Computed values

Task: estimate the DFT-LDA result for Cs5AuO2Te (P4/mmm).
Answer: isotropic shear modulus μ (Hill approximation) 9.11 GPa, E_Hill 24.31 GPa, elastic stiffness c11 42.47 GPa, elastic stiffness c12 10.90 GPa and elastic stiffness c13 15.40 GPa